{"formula": "CaMnSnO₄", "sg": "Imma, No. 74", "xc": "r2SCAN+U", "shear modulus of elasticity [GPa]": 35.1, "tensile modulus [GPa]": 96.6, "Poisson ratio": 0.38, "calculated density [g/cm^3]": 4.81, "bulk modulus (K) [GPa]": 128, "Ranganathan–Ostoja-Starzewski anisotropy index": 2.7}